Calculated properties

optB88-vdW//rev-vdW-DF2 predicts that the dissociation of adsorbed Ru(PF<sub>3</sub>) into adsorbed Ru and adsorbed PF<sub>3</sub> on the Ru(0001) surface at an initial phosphorus coverage of 5.9 atoms/nm² (surface cell area 1.02 nm²) (remark: the same calculation in rev-vdW-DF2 missed its lab check on clean surfaces' barriers; the surface itself rearranges; the barrier may be too low, as DFT didn't follow the whole path; the clean surface's value is doubtful) has a ΔE<sub>a</sub>,app (covered − clean), with gas-phase reference states of 0.13 eV.
rev-vdW-DF2 predicts that the reaction Rh(C2H4)2(acac)* → Rh(C2H4)2* + acac* on Rh(211) precovered with 11.2 B per nm² (1.78 nm² cell, acac: acetylacetonate) (remark: this method missed its lab check on clean surfaces' barriers; DFT didn't follow the whole path; it binds differently on the clean surface) has a ΔE<sub>a</sub>,app (covered − clean), with gas-phase reference states of 0.18 eV.
rev-vdW-DF2 gives the reaction MoO2Cl2* + B* → MoO2Cl* + BCl* on Mo(110) precovered with 23.2 B per nm² (1.12 nm² cell) (remark: this method missed its lab check on clean surfaces' barriers; the barrier may be far too high, as the path may not begin at the reactant's lowest pose; it binds differently on the clean surface) a ΔE<sub>a</sub>,app (covered − clean), with gas-phase reference states of 3.66 eV.